formula; symmetry; theory; remark; formation enthalpy [eV atom⁻¹]; experiment
orthorhombic O5Ta2; Pbam, #55; PBE; doubtful: it includes the strain energy of another functional's geometry; -2.76; O5Ta2 (phase not stated): formation enthalpy -2020 kJ/mol
monoclinic ordered TaW0.5Mo0.5N2; Cm, #8; PBEsol; -; -0.52; -